Calculated properties

Q: What does HSE06 give for H_i at the Si3N4/Al0.25Ga0.75N interface for both polarities of Al0.25Ga0.75N (5.8 Å from interface 2 toward the Al0.25Ga0.75N bulk, N-polar Al0.25Ga0.75N(000-1) in contact with Si3N4, +1 charge state bonded to 1 N, -1 charge state bonded to 3 Al) (remark: one site in one model; one charge is only metastable; the H stays a proton, with its electrons on the stack's own atoms; this method missed its lab check; includes rebonding)?
A: The vertical CTL from q = 0 to q = +1 with respect to the Al0.25Ga0.75N VBM is 2.67 eV, the reorganization energy in the final charge state, q = 0 → +1 is 1.99 eV and the total mass-weighted displacement, +1/0 is 5.2 amu^½ Å.

Q: What does HSE06 give for Al2O3/Al0.25Ga0.75N(0001) interface with a nearby oxygen vacancy (interface 1 between Al0.25Ga0.75N (Ga face, (0001)) and amorphous Al2O3, 3.0 Å into the Al2O3, 4 Al nearest neighbours) (remark: one site in one model; a lower structure may be missing; this method missed its lab check)?
A: The vertical CTL from q = +1 to q = +2 with respect to the Al0.25Ga0.75N VBM is 1.60 eV, the reorganization energy in the final charge state, q = +1 → +2 is 1.62 eV and the total mass-weighted displacement, +2/+1 is 3.4 amu^½ Å.